First-principles data

1. Hf$_{2}$MoSi$_{6}$ [#21]: GGA-PBEsol electrical resistivity at 300 K 18.2 μΩ·cm
2. TiMoGe4 [F222]: r²SCAN electrical resistivity at 300 K 58.3 μΩ·cm
3. hcp cadmium metal, -2.25% [11$\bar{2}$0] uniaxial strain, lateral dimensions fixed: r²SCAN electrical resistivity at 300 K 11.3 μΩ·cm; vs measured: unstrained Cd (P63/mmc): resistivity 6.83 μΩ cm (273 K, electrodeposit)
4. TiMoRu$_{3}$Ni$_{3}$ [#99]: GGA-PBEsol electrical resistivity at 300 K 25.0 μΩ·cm
5. Sc$_{2}$Zn$_{3}$Al [#8]: r²SCAN electrical resistivity at 300 K 33.2 μΩ·cm
6. WPd$_{3}$ [#139]: r²SCAN electrical resistivity at 300 K 17.4 μΩ·cm
7. ZrTi$_{3}$N$_{4}$ [#139]: GGA-PBEsol electrical resistivity at 300 K 18.1 μΩ·cm
8. HfNbCN [#187]: GGA-PBEsol electrical resistivity at 300 K 28.0 μΩ·cm
9. dihafnium sulfide [#194]: GGA-PBEsol electrical resistivity at 300 K 41.9 μΩ·cm
10. Nb$_{6}$CN$_{2}$ [#149]: GGA-PBEsol electrical resistivity at 300 K 22.0 μΩ·cm
11. TiIn [P4/mmm]: GGA-PBEsol electrical resistivity at 300 K 16.1 μΩ·cm
12. TaHfMo$_{4}$ [#164], in the TaNbMo$_{4}$ lattice: GGA-PBEsol electrical resistivity at 300 K 7.3 μΩ·cm
13. V$_{4}$Ga$_{2}$CN [#164]: GGA-PBEsol electrical resistivity at 300 K 21.6 μΩ·cm
14. Hf$_{3}$TaN$_{4}$ [#25], uniaxial strain ε = +2.25% along [100]: r²SCAN electrical resistivity at 300 K 25.7 μΩ·cm
15. Nb$_{5}$Mo$_{3}$ [#65]: GGA-PBEsol electrical resistivity at 300 K 6.7 μΩ·cm
16. TaWMo2 [C2/m]: GGA-PBEsol electrical resistivity at 300 K 4.3 μΩ·cm